formula & symmetry & system & functional & result \\
\hline
AuPt$_{2}$Zn & No. 119 & biaxially strained by -1% in the (001) plane & MACE-MPA-0 (machine-learned potential) & strain-induced change in total energy 1.290 meV atom⁻¹; average of the two in-plane principal stresses (tension taken as positive) -1.350 GPa \\
BaAg$_{2}$GeSSe$_{3}$ & No. 1 & [100] axis strained uniaxially by +2% & DFT-PBEsol & strain-induced change in total energy 1.178 meV atom⁻¹; uniaxial stress (tension positive) 0.767 GPa \\